Computed values

monoclinic hafnium oxide in #14, vacancy–Ba complex (V_{O}–Ba_{Hf}), charge -1, spin 1/2, on the O site with 3 Hf at a mean 2.08 Å, about C1 symmetry, nucleus: Hf with 6 O at 1.99 to 2.24 Å, 3.59 Å from the atom with the most spin / r2SCAN on HSE06 geometries (remark: hardly checked against measurements for such a metal; the orbital term is left out, and may be large; the isotropic part lacks core polarization) / isotropic hyperfine coupling constant of ¹⁷⁷Hf: 128 MHz / ¹⁷⁷Hf dipolar HFC A_dip (A∥ = A_iso + 2A_dip): 11.2 MHz
ordered Hf0.5Zr0.5O2 in #7, Y-for-Hf substitution (Y_{Hf}), polar orthorhombic phase, Hf and Zr in alternate (001) planes, charge +1, spin 1, about C1 symmetry, nucleus: Hf with 7 O at 2.01 to 2.20 Å, 2.2 Å from the atom with the most spin / HSE (remark: a lower, rearranged state exists; the defect's images may have set the spin's place; the isotropic part lacks core polarization) / isotropic hyperfine coupling constant of ¹⁷⁷Hf: -14.5 MHz / ¹⁷⁷Hf dipolar HFC A_dip (A∥ = A_iso + 2A_dip): -0.39 MHz